HISS gives the IrCo2NiGa4(11-20) surface (R-3m, #166) (6.2 Å thick) a calculated bandgap of 0.00 eV.

hybrid DFT (HSE06) gives the CsNa2F3(010) surface (Immm, #71) (6.9 Å thick) an electron affinity χ of 0.82 eV.

hybrid DFT (HSE06) predicts that the Co2AuCuSn4(10-10) surface (P-3m1, #164) (10.5 Å thick) has a work function φ of 4.36 eV.

DFT-PBEsol predicts that TaMnFeSn (F-43m) has an average volume per atom of 13.9 Å³ per atom.

DFT (r2SCAN) predicts that the Ta2VRu5(100) surface (Pbam, #55) (5.3 Å thick) has a density of states N(E) averaged over approximately E_F ± 0.2 eV of 0.789 states/eV per atom.

DFT (r2SCAN) gives a (0001)-oriented slab of CrCo3 (thickness ≈ 8 Å, Ni substituted for the outermost Co) (remark: doubtful: the cells may be in different spin or electronic states, so their differences needn't come from the stated change) a net spin moment of 0.91 Bohr magnetons per atom.

DFT (r2SCAN) gives the Y3Zn2Al3(010) surface (Cmcm, #63) (10.5 Å thick) a surface energy of 1.02 J/m^2.

hybrid DFT (HSE06) gives the Mg2YPd4Al(11-20) surface (R-3m, #166) (6.8 Å thick) a work function φ of 3.85 eV.